DFT results

Compound	Symmetry	Case	Functional	Result
Sc$_{5}$Se$_{4}$Si	#87	(110) slab	DFT-r2SCAN	surface formation energy 0.73 J/m2
niobium beryllium silicide NbBeSi	#194	-	DFT-r2SCAN	shear elastic modulus 126 GPa; Young's modulus (Y) 307 GPa
Zn4ZrTi3N8	P3m1	-	r2SCANh	atomic volume 11.0 Å^3/atom
GaGe$_{2}$SbTe$_{6}$	#146	temperature: 600, bands: hse06, carriers: holes, doping: 19	strained cells' stresses (r2SCAN+rVV10)	longitudinal elastic constant supplied to AMSET 47 GPa